[PET-MAD-S 1.6 (machine-learned potential)] Bi1 Cd1 Sb1 Sn1 (space group R3m): bulk modulus = 36 GPa
[PBEsol] ordered PbS₀.₄Se₀.₄Te₀.₂ (space group R3̄m): formation energy = -0.50 eV per atom
[r²SCAN+rVV10] quartz-type GeO₂, (0001) face, 9.6 Å film (remark: doubtful: it includes the strain energy of another functional's geometry): surface energy = 0.73 J/m²
[PBE] MgHg2Zn3O6 (space group C2), (100) surface, 5.1 Å film: theoretical smallest direct gap = 1.913 eV
[PBE] Pb6 S5 Se1 (space group P2/m), (110) face, 11.1 Å film: ionization potential = 4.87 eV
[rev-vdW-DF2] Co2 Fe1 (space group P6̄m2): theoretical band gap = 0.00 eV
[PBEsol+D3(BJ)] Sn2SiGe3 (space group Cm), (010) surface, 8.4 Å film, hydrogen-capped: ionization potential = 4.49 eV
[PBE] Ba1 Si2, (112̄0) surface slab, about 10 Å thick, with Y for the outermost Ba: work function = 4.29 eV